| Crystal | Space group | Case | Functional | Remark | Result |
|---|---|---|---|---|---|
| H2O(ad) → OH(ad) + H(ad) on β-Mo2N(001) (Mo/N-terminated) | - | - | r²SCAN+rVV10//rev-vdW-DF2 | not checked against measurements | reaction energy relative to isolated adsorbed species, without coadsorbate interactions -0.67 eV |
| otherwise hydrogen-terminated Si(110) surface | - | band of the Ge-Si stretch of SiH3 bonded to Ge (mixed with the motion of the slab's own bonds; one mode per cell) at the reacting site before the step SiH3* → SiH* + H2(g) (at two bonded surface atoms (Ge-SiH3 and Ge-H)), in-plane cell area of 1.3 nm² | PBEsol | not checked against measurements | infrared intensity I_⊥ (per cell, field perpendicular to the surface plane) 0.0 km/mol |
| regular-density glassy SiO2 (structure created by bond switching) | - | one N2 molecule, one amorphous cell, at its Si7O7 ring bottleneck, nearest atom 2.38 Å from the center in the gas-free matrix, minimum penetrant–matrix distance N–O 2.55 Å | PBE0-D3(BJ) on r²SCAN+rVV10 geometries | the same calculation in r2SCAN+rVV10 missed its lab check on average over such films; the glass is a bond-switching model | permeation activation energy E_P (maximum along the most favorable pathway through the glass, measured from the free gas) 0.64 eV; migration energy E_m (deepest site to the peak of the lowest-barrier path across the glass) 0.89 eV |
| interstitial O in amorphous InGaZnO4 | - | at a site where it rests at charge 0 as a peroxide ion, with O bonded to Zn at 2.05 Å, Ga at 2.07 Å, and O bonded to Ga at 1.95 Å, Zn at 2.10 Å, In at 2.28 Å | r2SCAN | a learned potential made the glass; not checked against measurements, and a related check on crystals missed; a single hole may be bound too weakly; one site in one model | (0/-) charge transition level below the CBM 1.07 eV; (-/2-) charge transition level below the CBM 0.85 eV; (0/-) charge transition level above the VBM 0.18 eV; (-/2-) charge transition level above the VBM 0.39 eV |
| Sc at an Al site of the [1-10] Σ3 (112) symmetric tilt grain boundary in ordered L1_2 Al3Sc | - | most stable site, one antisite atom per 1.64 nm² | r2SCAN | - | r_min(Sc-Al), measured from the antisite atom 2.88 Å; minimum Sc-Sc interatomic distance measured from the antisite atom 2.99 Å; Sc antisite Bader charge 1.22 e; Hirshfeld magnetic moment of the Sc antisite 0.00 μ_B; volume of the Voronoi cell centered on the antisite Sc atom 19.6 Å^3 |
| CCH2CHC(ads) → CCHCHC(ads) + H(ads) on the Ir(111) surface | - | - | harmonic transition-state theory on RPBE//rev-vdW-DF2 | - | log10 k_f(200 °C) in s⁻¹ 4.5; log10 k_f(300 °C) in s⁻¹ 6.0; log10 k_f(400 °C) in s⁻¹ 7.0; log10 k_b (s⁻¹ per site, unit coverages) at 300 °C 4.6 |
| the reaction Al(CH3)3Cl* + RuCl(CO)3* → Ru(CH3)Cl(CO)3* + Al(CH3)2Cl* on Ru(0001) | - | - | harmonic transition-state theory on RPBE//rev-vdW-DF2 | a bond is so stretched that an adsorbate may be little more than its pieces; close to its periodic image, so may depend on the cell's size; the barrier may be far too high, as the path may not begin at the reactant's lowest pose; the path may not begin at the reactant's pose; only an estimate, as no saddle converged | log10 k_fwd (s⁻¹ per site, unit coverages) at 200 °C -8.6; log10 k_fwd (s⁻¹ per site, unit coverages) at 300 °C -4.6; log10 k_fwd (s⁻¹ per site, unit coverages) at 400 °C -1.7 |
| bare Mo(110) | - | surface Mo atom (bonded to 10 Mo, and to N of the adsorbate; 0.2 Å above the adsorbate-free surface's top heavy atom; one of 2 alike) beside intact adsorbed Ti(NMe2)4, coverage 0.89 per nm² | RPBE ΔSCF on r²SCAN+rVV10 geometries | its lab check passed, but had no case like this | E_B(Mo 3d5/2) (E_F = 0, calibrated to one experimental line) 227.83 eV; molybdenum 3d5/2 core-electron binding energy shift (ΔCEBE) from the same level in the substrate -0.07 eV |
| (-301) twin grain boundary of β-Ga2O3 | - | - | r2SCAN | from thin grains and few k-points, so it can be tenths of an eV off | highest occupied level relative to the bulk valence band maximum 0.20 eV; lowest unoccupied state relative to the bulk CB minimum -0.32 eV |
| clean Cu(111) | - | reaction [C4H9S]* + HfCp(NMe2)3 → NMe2* + [C4H9S]Hf(C5H5)(NMe2)2* (HfCp(NMe2)3 = (cyclopentadienyl)tris(dimethylamido)hafnium) at a full inhibitor layer of diethyl sulfide (bound by Et2S → C4H9S* + ½ H2; 2.7 per nm²), cell footprint 1.48 nm², gas pressure set to 10 Pa | transition-state theory on optB88-vdW//r²SCAN+rVV10 | not checked against measurements; an unconfirmed saddle; the product can fall back, so it assumes a further step that takes 1 s; with estimated vibrations | base-10 logarithm of the per-site net rate in s⁻¹ at 150 °C, assuming no competing reactions -23.8; base-10 logarithm of the per-site net rate in s⁻¹ at 250 °C, assuming no competing reactions -22.3; base-10 logarithm of the per-site net rate in s⁻¹ at 350 °C, assuming no competing reactions -21.1 |
| gaseous MoCpCl(CO)3 | - | name: tricarbonylchloro(cyclopentadienyl)molybdenum | ωB97M-V without VV10//ωB97X-D3(BJ) | - | electric dipole moment 5.19 D |
| gas-phase electron-impact dissociative ionization SiF2(NiPr2) + e⁻ → NiPr2⁺ (rearranged) + SiF2 + 2e⁻ | - | - | r²SCAN-D4//ωB97X-D3(BJ) | not checked against measurements | thermochemical threshold at 0 K 7.37 eV |
| gaseous SiCl2Br⁺ | - | singlet, cation of: bromodichlorosilyl radical | ωB97X-D3(BJ) | - | Hirshfeld charge of the silicon atom 0.57 e; Hirshfeld partial charge on each chlorine atom 0.12 e; Hirshfeld charge of the bromine atom 0.19 e |
| amorphous HfSiO4 network | - | reaction Hf-O + NH3 → Hf-NH2 + H-O of one molecule with one Hf-O bond, at one 2.07 Å bond picked as typical, with the attacked Hf bonded to 6 O, and the leaving O to 1 Si and 2 Hf at angles of 100° and 141° to the bond, at the transition state | r²SCAN+rVV10 | a learned potential made the glass; the attacked bond doesn't fully break | imaginary frequency ν‡ with the rest of the glass network frozen 424 cm^-1; Hf–O distance for the scissile bond (attacked to departing atom) 2.20 Å; r(Hf_attacked–N_molecule) 2.14 Å; d(N_molecule–H_transferred) 1.64 Å; internuclear distance r from the migrating H to the leaving-group O 1.07 Å |
| NiSi2 | Fm-3m | randomly placed Si atoms on Ni sites, 12.1 per 100 lattice sites, or 36% of the Ni sites, atoms at rest, averaged over directions | r²SCAN + Kubo-Greenwood on PBEsol geometries | not checked against measurements; the lattice partly rebuilt itself on relaxing; a cell changed shape, which a film might not allow | residual resistivity ρ_0 125 uOhm cm; residual resistivity per unit defect concentration 10 μΩ cm per % of sites |
| gas-phase dissociative ionization e⁻ + Zn(SMe) → Zn⁺ + SMe + 2 e⁻ | - | - | ωB97M-V//ωB97X-D3(BJ) | not checked against measurements | thermochemical threshold at 0 K 10.34 eV |
| interstitial O near the interface of amorphous HfO2 on amorphous InGaZnO4 | - | 1.4 Å into the amorphous InGaZnO4 from interface 1, bonded to 1 O at charge +2, bonded to 1 Ga + 3 Zn at charge -2 | HSE06 | one site in one model; shallow levels aren't counted; includes a wider rearrangement of the stack; the defect moves or rebonds away from this site | preferred charge state for a Fermi level at the valence band top of amorphous InGaZnO4 2 e; most stable charge state when E_F lies at the CBM of a-InGaZnO4 -2 e |
| an extra In atom in amorphous SiOₓ with x = 1.5 | - | charge +1, Fermi level at mid-gap, mean over cells' lowest sites | r2SCAN | not checked against measurements; the glass is a bond-switching model | solution energy referenced to bulk In 1.17 eV; solution energy relative to an isolated In atom -1.22 eV |
| amorphous HfO2 with 6.7 OH per nm² | - | reaction O-H* + Hf(OtBu)4 → O-Hf(OtBu)3* + tBuOH (Hf(OtBu)4 = tetrakis(tert-butoxo)hafnium) at a full inhibitor layer of trimethoxy(propyl)silane (bound by Si(nPr)(OMe)3 + H* → SiC5H13O2* + CH4O; 2.5 per nm²), 1.19 nm² cell | optB88-vdW//r²SCAN+rVV10 | not checked against measurements; crowded by its periodic images; from a constrained structure, not a true saddle; one patch of a glass that a learned potential made | reaction barrier from the adsorbed state 4.62 eV |
| vacancy of Sb in free-standing monolayer antimonene (buckled honeycomb) | - | - | r²SCAN+rVV10 | such values missed their lab check | (0/-) charge transition level above the VBM 1.30 eV; (0/-) charge transition level below the CBM 0.20 eV; absolute (0/-1) transition level (vacuum level = 0) -3.77 eV |
| amorphous In-Ga-Zn oxide (In:Ga:Zn = 4:1:1) | - | O atom (bonded to 2 In and 2 Ga; 2.62 Å from the defect) at interstitial H (charge -1; as a hydroxyl; nearest metals Zn at 2.2 Å, In at 2.4 Å, In at 2.6 Å, Ga at 2.7 Å and Zn at 3.2 Å) | LAK on r²SCAN geometries | such values missed their lab check; a learned potential made the glass; the structure isn't a minimum in HSE06; metals trap two of the electrons, and in HSE06 such forms are almost never as stable as charge +1; includes a lasting rearrangement of the glass; the sign means little, as η is near 1 | electric quadrupole coupling constant C_Q of the O-17 nucleus -2.13 MHz |
| bare W(110) | - | surface W atom (bonded to H and 10 W, and to Ge of the adsorbate; level with the adsorbate-free surface's top heavy atom; one of 3 alike) beside reacted GeH4 (split into GeH (on W) and 3 × H (on W)), coverage 0.88 per nm² | PBEsol ΔSCF on r²SCAN+rVV10 geometries | its lab check passed, but had no case like this; other products may be lower | E_B(W 4f7/2) (E_F = 0, calibrated to one experimental line) 31.17 eV; tungsten 4f7/2 core-electron binding energy shift (ΔCEBE) from the same level in the substrate -0.22 eV |
| the aqueous oxidation of the Si-Si bond of Si(GeH3)(SiH3)(OH)-SiH3 (a cluster model of SiGe) by peracetic acid | - | 3 further explicit waters, etchant at 1 mol/L, multistep oxidation | PBE0-D3(BJ)/SMD//B3LYP-D4 | this method missed its lab check | relative Gibbs energy of the pre-reactive complex (25 °C, separated reactants as zero) 19.1 kJ/mol; Gibbs free energy of the first transition state (Si-O bond formation and 2 H transfers) relative to the separated reactants at 25 °C 76.3 kJ/mol; relative Gibbs energy of intermediate 1 (adduct, 25 °C, separated reactants = 0) 71.0 kJ/mol; ΔG of TS2 vs. separated reactants (H transfer, 25 °C) 74.8 kJ/mol; relative free energy at 25 °C of the adduct formed as the second intermediate, with the sum of the isolated reactants set to zero 74.9 kJ/mol; Gibbs energy of the third transition state relative to the separated reactants (Si-O forms, Si-Si breaks, O-O breaks and 3 H transfers, 25 °C) 82.7 kJ/mol |
| clean w-ZnO(10-10) | - | reaction Zn* + WF6(g) → [1 W in Zn's place, with 4 F adsorbed]* + ZnF2(g) at a top Zn atom (originally bonded to 3 O), surface area of 1.34 nm² per cell | ωB97M-V//r²SCAN+rVV10 | not checked against measurements | conversion-step reaction energy (negative = exothermic) -1.04 eV |
| pristine NiAl (110) facet | - | I atom (bonded to Si, and to Ni of the surface) of intact adsorbed SiI4, adsorbed at an areal density of 1.08/nm² | r²SCAN ΔSCF on r²SCAN+rVV10 geometries | its lab check passed, but had no case like this; at best metastable, as a reacted form is lower | E_B(I 3d5/2) (E_F = 0, calibrated to one experimental line) 620.20 eV |
| the reaction SiClN(CH3)2* → SiN(CH3)2* + Cl* on Si-terminated Mo3Si(110) | - | - | harmonic transition-state theory on optB88-vdW//rev-vdW-DF2 | the same calculation in rev-vdW-DF2 missed its lab check on barriers | log10 k_f(200 °C) in s⁻¹ 8.2; log10 k_f(300 °C) in s⁻¹ 9.3; log10 k_f(400 °C) in s⁻¹ 10.0; log10 k_b (s⁻¹ per site, unit coverages) at 300 °C 12.1 |
| the first intermediate in the aqueous cleavage of the Si-Si bond of SiH3-SiH3 (a cluster model of silicon) by water (helped by ethylenediamine) | - | 3 further explicit waters, etchant at 1 mol/L, associative path; at this point: adduct | ωB97M-V/SMD//B3LYP-D4 | - | WBI of the Si–Si bond to the leaving group 0.96; IAO atomic charge at the Si centre 0.56 e; IAO charge on the leaving Si 0.30 e; WBI(Si–O, new bond) 0.36 |
| non-crystalline In–Ga–Zn oxide with [In]:[Ga]:[Zn] = 2:1:1 | - | O atom (bonded to 1 Ga and 2 Zn; 3.48 Å from the defect) at interstitial H (charge +1; as a hydroxyl; nearest metals Zn at 2.4 Å, Ga at 2.5 Å, In at 2.7 Å, Zn at 2.8 Å and Ga at 3.1 Å) | r2SCAN | not checked against measurements; a learned potential made the glass; without the cell's charged background, about 0.2 eV higher per unit of positive charge; with the core hole its sign may differ | initial-state O 1s core-level shift (CLS) from the mean O binding energy in the defect-free film -0.03 eV; O 1s BE shift (initial state only, same atom, defective minus pristine) 0.30 eV |
| Ru/Ta(110), single adatom at a close-packed step | - | - | RPBE | the same calculation in r2SCAN+rVV10 missed its lab check on barriers | upper-terrace diffusion barrier (hopping) 0.608 eV; energy barrier for hops parallel to the step, at its lower edge 0.526 eV; descent saddle-point energy for the hop mechanism, relative to the upper-edge adsorption site 1.698 eV; Schwoebel barrier for hopping over the step edge (descent saddle less terrace saddle) 1.045 eV; activation energy for step descent via the exchange mechanism, starting at the upper edge 0.834 eV; Schwoebel barrier for exchange at the step edge (descent saddle less terrace saddle) 0.180 eV |
| polar orthorhombic (Pca21) Hf0.5Zr0.5O2 with La on 12.5% of the cation sites and compensating vacancies on 3.12% of the O sites | - | (111) thin film under +2% epitaxial strain, equal biaxial, one Hf14Zr14La4O62 SQS supercell, single-domain, Cartesian 1 along the longest lattice vector of the polar cell, 3 along +P with fluorite as the zero of polarization | PBEsol | not checked against measurements; the polar phase is strongly distorted | C44 63 GPa; C55 42 GPa; C66 62 GPa |
| bare TiSi2 (001) substrate (C54 phase) | - | surface Si atom (bonded to 2 Si and 4 Ti, and to C of the adsorbate; 0.1 Å above the adsorbate-free surface's top heavy atom; one of 2 alike) beside intact adsorbed hexafluorobutadiene, adsorbed at an areal density of 0.64/nm² | r²SCAN on r²SCAN+rVV10 geometries | the thin slab distorts; the surface is metastable, as it has a lower form; at best metastable, as a reacted form is lower | Bader atomic charge q(Si) in the electronic ground state 0.07 e; Bader charge of Si with the core hole (hole charge included) -0.55 e; spread of the Si 2p3/2 initial-state shifts across like atoms (highest minus lowest) 0.06 eV |
| cubic CeO2 | - | Na_i defect | r2SCAN | - | Bader charge on Na for defect charge state q = +1 0.84 e |